Simulation summary

compound; system; functional; remark; blue shift of the absorption edge [eV]; optical effective mass of the valence-band holes [m_e]; plasma energy Ep without background dielectric screening [eV]
heavily doped GaAs (F-43m) with 3.12% substitution of Ga by Zn ([Zn] = 6.9×10²⁰ cm⁻³); periodically repeated neutral dopants, lattice constants fixed at the undoped r2SCAN values, no SOC; HSE06 on r2SCAN geometries; this method missed its lab check; 0.401; 0.402; 1.53